h-BN, ε_biax = -4.5% in the (0001) plane by DFT-LDA (remark: doubtful) -> harmonic average of the effective mass of holes over crystal directions 0.858 mₑ